Computed values

| formula | functional | remark | hole barrier [eV] |
|---|---|---|---|
| Nb3Ba on amorphous Al2O3 | r²SCAN with HSE06 band edges | a learned potential made the glass; doubtful | 5.152 |
| HfO2–crystalline AlTi interface, with 2 O/nm² at the interface | r²SCAN with HSE06 band edges | a learned potential made the glass; doubtful | 4.279 |
| SiO2–Os3Ir interface | r²SCAN with HSE06 band edges | a learned potential made the glass; doubtful | 4.539 |
| HfO2–crystalline TaTiN2 interface | r²SCAN with HSE06 band edges | a learned potential made the glass; doubtful | 4.472 |
| amorphous Pr0.6La0.4O1.09N0.27 on 4H-SiC | r²SCAN with hybrid band edges | a learned potential made the glass; 4f levels left out | 0.513 |
| largely disordered LuNi on amorphous ZrO2 with 7 O/nm² between them | r²SCAN with HSE06 band edges | a learned potential made the glass; doubtful | 4.347 |
| largely disordered Mg3Hf on amorphous Al2O3 with 7 O/nm² between them | r²SCAN with HSE06 band edges | a learned potential made the glass; doubtful | 5.10 |
| HfO2–crystalline NbTc interface | r²SCAN with HSE06 band edges | a learned potential made the glass; doubtful | 3.973 |
| largely disordered Sr on amorphous HfSiO4 with 7 O/nm² between them | r²SCAN with HSE06 band edges | a learned potential made the glass; doubtful | 5.042 |
| HfSiO4–In3Pt interface | r²SCAN with HSE06 band edges | a learned potential made the glass; doubtful | 4.561 |
| epitaxial SrTiO3 in contact with Ge(100), with 0 added O atoms | r²SCAN with HSE06 band edges | this method failed its lab check | 2.52 |
| ZrO2–crystalline MoZr interface | r²SCAN with HSE06 band edges | a learned potential made the glass; doubtful | 4.172 |
| Al2O3–Mo3Zr interface | r²SCAN with HSE06 band edges | a learned potential made the glass; doubtful | 4.675 |
| Al2O3–largely disordered Cr3Sr interface, with 2 O/nm² at the interface | r²SCAN with HSE06 band edges | a learned potential made the glass; doubtful | 5.096 |
| Al2O3–crystalline NbTiN2 interface, with 7 O/nm² at the interface | r²SCAN with HSE06 band edges | a learned potential made the glass; doubtful | 2.61 |
| MoC(10-10)/BiInO3(010) stack | r²SCAN+rVV10 with HSE06 band edges | this method failed a lab check: a barrier's change between two metals on one substrate | 2.20 |